Computed values

Q: What does LAK on r2SCAN geometries give for an In atom (neighbours O at 2.03, 2.07, 2.12, 2.19 and 2.27 Å; nearest metal Zn at 2.98 Å; 4.43 Å from the defect) at interstitial H (charge 0; as H on metal; nearest metals Zn at 1.6 Å, Ga at 3.5 Å, Ga at 4.1 Å, Ga at 4.2 Å and In at 4.4 Å) in low-density a-InGaZnO4 model with ρ = 4.75 g·cm⁻³ (remark: a learned potential made the glass; the isotropic part lacks core polarization; this form is never the stable one in HSE06)?
A: The isotropic ¹¹⁵In HFCC is -76.9 MHz, the weakest principal hyperfine coupling to the indium-115 nucleus is -73.6 MHz, the intermediate-magnitude principal value of the ¹¹⁵In hyperfine tensor is -78.0 MHz and the principal ¹¹⁵In hyperfine coupling constant of greatest magnitude is -78.9 MHz.